Calculated properties

Formula	Symmetry	Case	Theory	Remark	Result
SSe3Sn5Te	R3m	-	SG4	without LO-TO splitting	highest phonon wavenumber at q = 0 (without LO–TO splitting) 201 cm-1
C2NaPtRb	P3m1	-	PET-MAD-S 1.6 (machine-learned potential)	-	shear modulus (VRH average) 16.85 GPa; modulus of elasticity (Hill average) 44.72 GPa; elastic constant C11 40.76 GPa; elastic constant C12 22.73 GPa; elastic constant C13 11.01 GPa; elastic constant C33 330.9 GPa
F6MoSr	C2/m	-0.75% biaxial strain in the (100) plane	HSE03	-	net spin moment 0.2 Bohr magnetons per atom
AsAuBP	Pmm2	-	LDA	-	calculated energy band gap 0.0 eV